DFT results

## a single V adatom on Si(100)-(2×1), with one Cl on each dimer atom
GGA-PBEsol results
remark: the same calculation in r2SCAN+rVV10 missed its lab check on barriers; the adatom is metastable, as it's lower once it enters or rearranges the surface; it may sink or react before it hops
hopping barrier along the easiest diffusion direction: 0.879 eV

## hydroxylated α-Al2O3(0001), with 15.3 bridging OH per nm², In atom (in CH3In; bonded to C, and to 3 O of the surface) of the adsorbed product of the step O-H* + O-InMe2* → (O)2InMe* + CH4 (earlier: InMe3 binds at O-H and loses Me as CH4), coverage 0.73 per nm²
PBEsol ΔSCF on r2SCAN+rVV10 geometries results
remark: not checked against measurements; the product may have lower forms
In 3d5/2 binding energy shift relative to In bonded to 3 C in gas-phase trimethylindium: -1.95 eV

## amorphous InGaZnO4 with a low mass density of 5.53 g cm⁻³, O atom (bonded to 2 In and 1 Zn; 3.91 Å from the defect) at interstitial H (charge +1; as a hydroxyl; nearest metals In at 2.5 Å, In at 2.6 Å, Ga at 2.9 Å, In at 3.2 Å and In at 3.5 Å)
r²SCAN results
remark: such values missed their lab check; a learned potential made the glass; the sign means little, as η is near 1
NQCC C_Q for ¹⁷O: 2.89 MHz
quadrupolar asymmetry parameter η_Q: 0.91

## Ge (space group Fd-3m), ordered alloy with B substituting for 1 of 16 Ge atoms, neutral Ge15B cell of symmetry F-43m, in shear on (111) along [11-2], other stresses relaxed
RPBE results
remark: not checked against measurements; earlier instabilities weren't tested
theoretical strength in shear τ_th (first local maximum of the Cauchy stress): 5.42 GPa
shear strain (engineering) at peak stress: 24.5 %
ideal shear strength change (τ_alloy − τ_host)/τ_host: 9.7 %

## hydroxylated monoclinic HfO2(-111), with 2.3 terminal OH and 2.3 bridging OH per nm², band of the Mo-Cl stretch of Cl bonded to Mo (mixed with the Hf-O stretch of O bonded to Hf and Mo; one mode per cell) at the reacting site before the step O-MoO2Cl* + H2O → O-MoO2(OH)* + HCl (earlier: MoO2Cl2 binds at O-H and loses Cl as HCl), 1.3 nm² cell
GGA-PBEsol results
remark: not checked against measurements
IR band intensity per simulation cell (electric field along the surface normal): 0.1 km/mol

## otherwise unpassivated InN(10-10) surface, reaction Ga(CH3)3(g) + NH2* → NH(Ga(CH3)2)* + CH4(g) (exchange with a surface group; the two bonds swap partners) at a surface In atom, a neighbouring N bears H, 1.61 nm² cell
r2SCAN+rVV10 results
remark: not checked against measurements; a barrierless path may exist; a higher saddle may lie on the way; a lower path may exist; the surface rearranged as it relaxed
ΔE‡ (from the adsorbed state): 2.38 eV
energy of the transition state above the separated reactants: 0.36 eV
reverse reaction barrier relative to the adsorbed product state: 1.62 eV

## H loss from SiH3CH3* to give SiH2CH3* and H* on the Si-terminated (112) facet of tetragonal-phase WSi2 already carrying 8.0 Cl adatoms per nm², 1.24 nm² cell
r2SCAN+rVV10//rev-vdW-DF2 results
remark: not checked against measurements; the surface itself rearranges; the layer rearranges into a lower form than its reference; the layer rearranges into a higher form than its reference, and a lower one may exist; the layer has a lower arrangement that the search missed; may include a further rebuilding of the surface
ΔE_rxn (species adsorbed separately): 0.04 eV

## orthorhombic Hf0.5Zr0.5O2 film between (001)-oriented tungsten electrodes, O atom (bonded to 2 Zr at 2.17 to 2.28 Å, 1 Hf at 2.21 Å and 1 La at 2.54 Å; bonded to the added La; 4.0 Å into the orthorhombic Hf0.5Zr0.5O2 from the electrode's outer plane that the polarization points towards) at La on Hf's site (2.4 Å into the orthorhombic Hf0.5Zr0.5O2 from the electrode's outer plane that the polarization points towards) in a stack
LAK ΔSCF on r2SCAN geometries results
remark: atoms' shifts narrowly missed their lab check; one small model of the interface; the oxide's binding energies are probably too high
Fermi-level-referenced O 1s binding energy (calibrated with one measured line): 530.84 eV

## O on the N sublattice at the Σ5 symmetric tilt grain boundary with (210) boundary plane and [001] tilt axis in rock-salt TiN, one solute atom per 0.80 nm²
GGA-PBEsol results
remark: not checked against measurements
segregation energy at the most stable site, relative to a substitutional site in bulk TiN (negative = favorable segregation): -0.37 eV

## Ir1 Si1 (space group Pnma), vacancy-mediated migration of lanthanum, on Si's site, paired with a vacancy of Si, axes b < a < c
r²SCAN results
remark: in the lowest pair an atom of Ir has filled the Si vacancy and left its own site empty
Bader charge on La in the most stable configuration: 1.52 e
local magnetic moment on La in the most stable configuration: 0 Bohr magnetons
relaxation volume in the lowest-energy state: 8.8 Å3
shortest La-Ir distance in the lowest-energy state: 2.73 Å
shortest La-Si distance in the lowest-energy state: 3.11 Å

## adsorbed Mo(HCl)(NH2)Cl4 on β-phase Mo2N(001) with a mixed Mo–N termination
RPBE//rev-vdW-DF2 results
remark: the same calculation in rev-vdW-DF2 missed its lab check; some starts fell apart, so it may be short-lived
formation energy w.r.t. Mo(s) + HCl(g) + NH3(g) + H2(g): -3.04 eV

## clean tetragonal W2N(001) with the β-Mo2N structure, ordered monolayer of the amine C18H39N (R-NH2 → RNH2*, R = octadecyl)
r2SCAN+rVV10 on rev-vdW-DF2 geometries results
remark: not checked against measurements; the uncoated surface has a lower, rebuilt form; a small difference, which magnifies errors
grafting energy per additional molecule between grafting densities of 3.64 and 5.46 nm⁻² (negative = favourable): -2.4 eV

## reaction Zr(CH3O)(MeCp)2(CH3)* + H* → Zr(CH3O)(MeCp)(CH3)* + MeCpH* on Si-terminated ZrSi2(021) (axes c < a < b), MeCpH: 1-methylcyclopentadiene
RPBE//rev-vdW-DF2 results
remark: the path may rise further; only an estimate, as no saddle converged
energy barrier measured from the isolated adsorbed reactants: 2.29 eV

## near-interfacial V_O center in the SiO2 (amorphous)/β-Ga2O3(010) stack, 3.1 Å into the amorphous SiO2 from interface 1, at a site bonded to 2 Si
HISS results
remark: one site in one model; a nearby site is lower; a lower state of another sort isn't counted; the same calculation in HSE06 missed its lab check
effective correlation energy U for defect charge q = +1: -2.04 eV

## low quartz (SiO2), V_Si–P_Si pair, in its lowest form at each charge
r²SCAN results
remark: depends on the cell's size; the supercell may bias an open shell's anisotropy; not checked against measurements
lowest eigenvalue of the elastic dipole tensor in charge state +1, with the Fermi level at the VBM (positive for lattice expansion): -26.1 eV
intermediate principal value of the elastic dipole tensor (positive = expansive) for charge state +1, Fermi level at the VBM: 2.3 eV
largest elastic dipole eigenvalue at charge +1, Fermi energy at the valence-band maximum (positive if the lattice expands): 14.1 eV

## process SiH(CH3)3 + H2O2 → Si(OH)(CH3)3 + H2O in the aqueous phase, undissociated molecules at 1 mol/L in pure water, no explicit solvent
r2SCAN-D4/SMD//B3LYP-D4 results
remark: checked against only a few measurements
free-energy change ΔG from reactants to products at 25 °C: -431.8 kJ/mol